First-principles data

La2Sb [I4/mmm, No. 139], (001) slab; PET-MAD; transition-state energy for NH3 dissociation (MLIP energies and geometries): 0.37 eV; non-dissociative NH3 adsorption energy for structures optimised and evaluated with a machine-learning interatomic potential: -0.89 eV; dissociative adsorption energy of NH3 with fragments on neighboring sites, relaxed and evaluated with a machine-learned potential: -1.90 eV
LaAgSi [P-62m], (11-21) surface; PET-MAD; transition-state energy for NH3 dissociation (MLIP energies and geometries): -0.30 eV; non-dissociative NH3 adsorption energy for structures optimised and evaluated with a machine-learning interatomic potential: -0.87 eV; dissociative adsorption energy of NH3 with fragments on neighboring sites, relaxed and evaluated with a machine-learned potential: -1.71 eV
TiZrGe [I4/mmm, No. 139], (001) slab; PET-MAD; transition-state energy for NH3 dissociation (MLIP energies and geometries): 0.43 eV; non-dissociative NH3 adsorption energy for structures optimised and evaluated with a machine-learning interatomic potential: -0.78 eV; dissociative adsorption energy of NH3 with fragments on neighboring sites, relaxed and evaluated with a machine-learned potential: -0.74 eV
CoY2Ge2 [C2/m, No. 12], (20-1) slab; PET-MAD; transition-state energy for NH3 dissociation (MLIP energies and geometries): -0.41 eV; non-dissociative NH3 adsorption energy for structures optimised and evaluated with a machine-learning interatomic potential: -1.12 eV; dissociative adsorption energy of NH3 with fragments on neighboring sites, relaxed and evaluated with a machine-learned potential: -1.14 eV
AgMgSrNa [P4/nmm, No. 129], (001) slab; PET-MAD; transition-state energy for NH3 dissociation (MLIP energies and geometries): 0.33 eV; non-dissociative NH3 adsorption energy for structures optimised and evaluated with a machine-learning interatomic potential: -0.63 eV; dissociative adsorption energy of NH3 with fragments on neighboring sites, relaxed and evaluated with a machine-learned potential: -1.19 eV
NaAg2 [Fd-3m], (111) surface; PET-MAD; transition-state energy for NH3 dissociation (MLIP energies and geometries): 0.69 eV; non-dissociative NH3 adsorption energy for structures optimised and evaluated with a machine-learning interatomic potential: -0.57 eV; dissociative adsorption energy of NH3 with fragments on neighboring sites, relaxed and evaluated with a machine-learned potential: -0.10 eV
beta-molybdenum digermanide, (001) slab; PET-MAD; transition-state energy for NH3 dissociation (MLIP energies and geometries): 0.38 eV; non-dissociative NH3 adsorption energy for structures optimised and evaluated with a machine-learning interatomic potential: -0.80 eV; dissociative adsorption energy of NH3 with fragments on neighboring sites, relaxed and evaluated with a machine-learned potential: -0.10 eV
ZrLaSb [I4/mmm, No. 139], (001) slab; PET-MAD; transition-state energy for NH3 dissociation (MLIP energies and geometries): 0.50 eV; non-dissociative NH3 adsorption energy for structures optimised and evaluated with a machine-learning interatomic potential: -0.64 eV; dissociative adsorption energy of NH3 with fragments on neighboring sites, relaxed and evaluated with a machine-learned potential: -0.71 eV
LiLaSb2 [P4/nmm], (102) surface; PET-MAD; transition-state energy for NH3 dissociation (MLIP energies and geometries): -0.10 eV; non-dissociative NH3 adsorption energy for structures optimised and evaluated with a machine-learning interatomic potential: -0.93 eV; dissociative adsorption energy of NH3 with fragments on neighboring sites, relaxed and evaluated with a machine-learned potential: -0.82 eV
GdCoGe [Pnma], (010) surface; PET-MAD; transition-state energy for NH3 dissociation (MLIP energies and geometries): -0.55 eV; non-dissociative NH3 adsorption energy for structures optimised and evaluated with a machine-learning interatomic potential: -1.25 eV; dissociative adsorption energy of NH3 with fragments on neighboring sites, relaxed and evaluated with a machine-learned potential: -1.74 eV
NiZnSb [F-43m], (110) surface; PET-MAD; transition-state energy for NH3 dissociation (MLIP energies and geometries): 0.34 eV; non-dissociative NH3 adsorption energy for structures optimised and evaluated with a machine-learning interatomic potential: -0.83 eV; dissociative adsorption energy of NH3 with fragments on neighboring sites, relaxed and evaluated with a machine-learned potential: -0.33 eV
AuLi2Na [Fm-3m, No. 225], (111) slab; PET-MAD; transition-state energy for NH3 dissociation (MLIP energies and geometries): 0.53 eV; non-dissociative NH3 adsorption energy for structures optimised and evaluated with a machine-learning interatomic potential: -0.55 eV; dissociative adsorption energy of NH3 with fragments on neighboring sites, relaxed and evaluated with a machine-learned potential: -0.57 eV